DFT results

Compound, Space group, System, Functional, Remark, Result
V2Se3, #8, -, PBEsol+DMFT, -, max. long-lived d moment (PM state) 1.605 μ_B; largest instantaneous d-shell magnetic moment 2.384 μ_B
Rb2CaZn2S4, #12, -, DFT (PBEsol), -, average volume per atom 24.3 Å³/atom
K2NaBP2, C2/m, -, AM05, -, E_form -0.33 eV per atom
Ba2SrAg6, #162, "neutral interstitial C, 27-atom simulation cell, with respect to the elemental phases", SevenNet-0 (machine-learned potential), -, E_form 3.18 eV
Ca2Pt2SiGe5, Amm2, -, DFT (PBEsol), -, average volume per atom 19.2 Å³/atom
(110) K2NaCrH6 surface, #225, 5.7 Å thick film, GAM, doubtful: it includes the strain energy of another functional's geometry, surface energy per unit area 0.43 J/m²
HfZrC2, #164, "neutral Zr self-interstitial, 36-atom simulation cell, with respect to the elemental phases", r²SCAN-L, doubtful: it includes the strain energy of another functional's geometry, E_form 9.33 eV
Ba3Sc2Bi4, C2/m, "neutral Sc-on-Bi antisite (3-fold site), 27-atom cell", r2SCAN meta-GGA, -, net μ_spin per cell 4 μ_B; maximum site-projected spin moment 0.939 μ_B
Pb3TiSn2O9, #156, "neutral Sn vacancy (site 1 of 2), calculated in a cell of 30 atoms", r2SCAN meta-GGA, "doubtful: the moment doesn't fit the electron count, so bands are partly filled on this k-mesh", net μ_spin per cell 2.559 μ_B; maximum site-projected spin moment 0.717 μ_B
Mg3Y3IrZn2, #157, -, r²SCAN-L, -, density of electronic states g(E) within roughly 0.4 eV on either side of the Fermi level 0.944 states/eV per atom
LaRuFeP2, #119, -, r2SCAN meta-GGA, -, average volume per atom 16.9 Å³/atom
211 MAX phase Ta2AlC, -, "neutral Al vacancy, calculated in a cell of 32 atoms", DFT (PBEsol), -, average outward relaxation of the first-neighbor shell around the defect -0.014 angstrom; largest displacement magnitude among host-lattice atoms 0.067 angstrom
(001) Sn5As4P surface, #139, 14.2 Å thick film, r²SCAN+SOC, doubtful: it includes the strain energy of another functional's geometry, surface energy per unit area 0.38 J/m²
Co2NiB, #82, -, PET-OMat-S (machine-learned potential), -, bulk modulus B 234 GPa
Ti3IrO, #63, "Mn at the Ir position, substituted fraction x = 1/6", r2SCAN meta-GGA, -, density of electronic states g(E) within roughly 0.4 eV on either side of the Fermi level 0.588 states/eV per atom
ScTaAl4, #216, "neutral Sc vacancy, calculated in a cell of 24 atoms", HSE06 hybrid DFT, -, density of electronic states g(E) within roughly 0.4 eV on either side of the Fermi level 0.327 states/eV per atom